{"compound": "monoclinic HfO2", "system": "pair made of nitrogen at an interstitial site and silicon incorporated on the hafnium sublattice, charge +2, spin 1/2, about C1 symmetry, nucleus: Si with 4 O at 1.64 to 1.85 Å and 1 N at 1.78 Å, part of the defect, 1.78 Å from the atom with the most spin", "method": "DD-PBE0 on HSE06 geometries", "Voronoi spin population of the atom [electrons]": 0.006}
{"compound": "rutile SnO2", "space_group": "P42/mnm", "system": "In on Sn's site next to Nb on Sn's site, charge +1, spin 1/2, about Cs symmetry, nucleus: Sn with 6 O at 2.06 to 2.08 Å, 3.7 Å from the atom with the most spin", "method": "r2SCAN on HSE06 geometries", "Voronoi spin population of the atom [electrons]": -0.001}
{"compound": "GaAs", "system": "pair made of silicon incorporated on the arsenic sublattice and a gallium-on-arsenic antisite defect, charge +1, spin 1, about Cs symmetry, nucleus: Si with 4 Ga at 2.36 to 2.45 Å, part of the defect, 4.05 Å from the atom with the most spin", "method": "DD-PBE0 on HSE06 geometries", "remark": "the ground state is unsure", "Voronoi spin population of the atom [electrons]": 0.005}
{"compound": "monoclinic ZrO2", "space_group": "P21/c", "system": "pair made of yttrium incorporated on the zirconium sublattice and fluorine incorporated on the oxygen sublattice, charge -1, spin 1/2, on the O site with 3 Zr at a mean 2.09 Å, about C1 symmetry, nucleus: F with 2 Zr at 2.18 to 2.24 Å, 1 Y at 2.24 Å and 1 O at 2.51 Å, part of the defect, 2.18 Å from the atom with the most spin", "method": "HSE06", "Voronoi spin population of the atom [electrons]": 0.011, "site-projected net spin of p character (PAW sphere) [electrons]": 0.002}
{"compound": "rutile GeO2", "space_group": "P42/mnm", "system": "molybdenum incorporated on the germanium sublattice, charge 0, spin 1, about D2h symmetry, nucleus: Mo with 6 O at 1.97 to 1.99 Å, part of the defect and with the most spin", "method": "DD-PBE0 on HSE06 geometries", "Voronoi spin population of the atom [electrons]": 1.567}
{"compound": "GaP", "system": "pair made of a missing phosphorus atom and magnesium incorporated on the gallium sublattice, charge -1, spin 1/2, about Cs symmetry, nucleus: P with 4 Ga at 2.35 to 2.38 Å, 2.38 Å from the atom with the most spin, mean of 2 alike", "method": "HSE06", "Voronoi spin population of the atom [electrons]": 0.066, "s-orbital spin population in the atom's PAW sphere [electrons]": 0.007, "site-projected net spin of p character (PAW sphere) [electrons]": 0.028, "Nd↑ − Nd↓ in the atom's PAW sphere [electrons]": 0.003}
{"compound": "zircon (ZrSiO4)", "system": "pair made of hydrogen at an interstitial site and lanthanum incorporated on the zirconium sublattice, charge +1, spin 1/2, about C1 symmetry, nucleus: Si with 4 O at 1.61 to 1.67 Å, 2.99 Å from the atom with the most spin", "method": "HSE06", "remark": "this charge is never the stable one", "Voronoi spin population of the atom [electrons]": -0.005, "s-orbital spin population in the atom's PAW sphere [electrons]": -0.002, "site-projected net spin of p character (PAW sphere) [electrons]": -0.004}
{"compound": "Si", "system": "pair made of a substitutional zinc atom and a substitutional tellurium atom, charge +1, spin 1/2, about Cs symmetry, nucleus: Si with 4 Si at 2.36 to 2.37 Å, 3.8 Å from the atom with the most spin, mean of 2 alike", "method": "r2SCAN on HSE06 geometries", "remark": "probably depends on the cell's size", "Voronoi spin population of the atom [electrons]": 0.025}
{"compound": "4H-SiC", "space_group": "P63mc", "system": "S on C's site next to vanadium (V, which isn't a vacancy) on Si's site, 4H polytype, charge 0, spin 3/2, on the quasi-cubic site of C and the quasi-cubic site of Si, about Cs symmetry, nucleus: Si with 4 C at 1.82 to 1.91 Å, 3.14 Å from the atom with the most spin, mean of 2 alike", "method": "HSE06", "Voronoi spin population of the atom [electrons]": 0.022, "s-orbital spin population in the atom's PAW sphere [electrons]": 0.009, "site-projected net spin of p character (PAW sphere) [electrons]": 0.007}
{"compound": "beta-Si3N4", "space_group": "P63/m", "system": "interstitial Rh, charge +2, spin 1/2, about Ci symmetry, nucleus: N with 3 Si at 1.78 to 1.80 Å and 1 Rh at 2.29 Å, 2.29 Å from the atom with the most spin, mean of 2 alike, the lower in isotropic coupling's size of 2 such", "method": "r2SCAN on HSE06 geometries", "Voronoi spin population of the atom [electrons]": 0.002}
{"compound": "Ge", "system": "pair made of a substitutional nitrogen atom and a substitutional carbon atom, at the measured lattice, charge 0, spin 1/2, about C3v symmetry, nucleus: Ge with 1 C at 1.99 Å and 3 Ge at 2.47 to 2.50 Å, 1.99 Å from the atom with the most spin, mean of 3 alike", "method": "PBEsol on HSE06 geometries", "Voronoi spin population of the atom [electrons]": 0.004}
{"compound": "HfZrO4", "space_group": "Pc", "system": "pair made of a missing oxygen atom and tungsten incorporated on the hafnium sublattice, polar orthorhombic phase, Hf and Zr in alternate (001) planes, charge -1, spin 1/2, on the O site with 1 Hf and 2 Zr at a mean 2.11 Å, about C1 symmetry, nucleus: W with 5 O at 2.02 to 2.28 Å and 1 Zr at 2.81 Å, part of the defect and with the most spin", "method": "PBEsol on HSE06 geometries", "remark": "this charge is never the stable one; the ground state is unsure", "Voronoi spin population of the atom [electrons]": 0.692}
{"compound": "zinc-blende SiGe", "space_group": "F-43m", "system": "interstitial vanadium (V, which isn't a vacancy), an ordered alloy, charge +1, spin 2, about Td symmetry, nucleus: Si with 4 Ge at 2.40 Å, 6.06 Å from the atom with the most spin, mean of 12 alike", "method": "PBEsol on HSE06 geometries", "remark": "the ground state is unsure; not a gapped ground state in this method", "Voronoi spin population of the atom [electrons]": 0.013}
{"compound": "InP", "system": "indium-on-phosphorus antisite defect, charge -1, spin 1/2, about Cs symmetry, nucleus: In with 3 P at 2.58 Å and 1 In at 2.63 Å, 2.63 Å from the atom with the most spin", "method": "HSE06", "Voronoi spin population of the atom [electrons]": 0.004, "s-orbital spin population in the atom's PAW sphere [electrons]": -0.005, "site-projected net spin of p character (PAW sphere) [electrons]": -0.003, "Nd↑ − Nd↓ in the atom's PAW sphere [electrons]": 0.005}
{"compound": "GaN", "system": "pair made of silicon incorporated on the gallium sublattice and manganese incorporated on the gallium sublattice, charge +1, spin 2, about Cs symmetry, nucleus: Si with 4 N at 1.75 to 1.79 Å, part of the defect, 3.2 Å from the atom with the most spin", "method": "PBEsol on HSE06 geometries", "Voronoi spin population of the atom [electrons]": 0.012}
{"compound": "A-La2O3", "system": "pair made of germanium incorporated on the lanthanum sublattice and germanium incorporated on the lanthanum sublattice, charge +1, spin 1/2, about C1 symmetry, nucleus: La with 7 O at 2.34 to 2.76 Å, 3.44 Å from the atom with the most spin, mean of 2 alike", "method": "DD-PBE0 on HSE06 geometries", "remark": "this charge is never the stable one", "Voronoi spin population of the atom [electrons]": 0.003}